| Formula | Symmetry | System | Theory | Remark | Theoretical electronic band gap [eV] | experiment |
|---|---|---|---|---|---|---|
| D022 NbPd3 | I4/mmm | under 4 GPa pressure | TPSS | - | 0.00 | - |
| Kr | Fm-3m | at 8 GPa | HSE06+D3 | - | 9.31 | Kr (solid, Fm-3m) at ambient pressure: band gap = 11.7 eV (from Wannier series limit, n=2 and 3 lines, optical exciton series) |
| cubic intermetallic VCu3 | Pm-3m | - | PBEsol+SOC | - | 0.00 | - |
| trigonal Ba2PbTe3 (barium lead telluride) | P-3m1 | +2% (0001) biaxial strain, out-of-plane dimension fixed | HSE06 | - | 2.21 | - |
| HfV3 | P4/nmm | - | HISS+SOC | doubtful: it relaxed to a cell whose proportions differ from the given one's by over 8% | 0.00 | - |
| Zn2Al2S2Se3 | P-3m1 | - | r2SCAN+D3(BJ) | - | 0.86 | - |
| ZrIr2Au | P4/mmm | - | v2-sregTM | - | 0.00 | - |
| trigonal NaPtO6I | P312 | - | PBEsol | - | 1.78 | - |
| Mg3RuPd2Pb3 | P-62m | - | HSE12s | - | 0.00 | - |
| monoclinic Hf2S2SeTe | Cm | under 1 GPa pressure | HSE06+D3(BJ) | doubtful | 0.26 | - |
| orthorhombic TcPt3O6 (technetium platinum oxide) | Cmmm | (010) plane strained biaxially by +3% | HSE06 | - | 0.00 | - |
| GeTe2 | P41212 | - | HSE06 | - | 1.09 | GeTe2 (amorphous): optical gap = 0.85 eV (film, as-deposited by vacuum evaporation, Tauc plot) |
| orthorhombic AuSn2Te3 (gold tin telluride) | Immm | - | v2-sregTM | - | 0.00 | - |
| tetragonal intermetallic CoPt2Pd | P4/mmm | at the lattice parameters of CoPt2Ni | PBEsol+DMFT | - | 0.00 | - |
| willemite-II Si3N4 | I-43d | +0.5% biaxial strain in the (001) plane | PBE0@PBE | - | 6.18 | unstrained Si3N4 (amorphous): band gap = 5.0 eV (approximate value) |
| tetragonal intermetallic Ti4CuNi | P4/mmm | - | PBEsol | - | 0.00 | - |
| tetragonal intermetallic Gd2CoAl4Sn2 | I4/mmm | - | r2SCAN | - | 0.00 | - |
| YSc4BN6 | P2/m | - | HSE06 | - | 1.27 | - |
| Zn2SiO4 | I-42d | - | LDA | - | 2.69 | Zn2SiO4 (willemite, R-3): band gap = 5.4 eV |
| orthorhombic PbPtO3 (lead platinum oxide) | Cmcm | at the lattice parameters of BaPtO3 | r2SCAN0 | - | 2.17 | - |
| monoclinic InB3N3Sb | Cm | - | OFR2 | - | 0.00 | - |
| Fe2Mn | C2/m | -1.5% uniaxial strain along [010] | HSE06 | - | 0.00 | - |
| monoclinic Cu2CdIn2Se5 (copper cadmium indium selenide) | Cm | (001) plane strained biaxially by +0.8% | HSE06 | - | 0.63 | - |
| tetragonal O | P41212 | under 2 GPa pressure | PBEsol+D3 | - | 0.28 | - |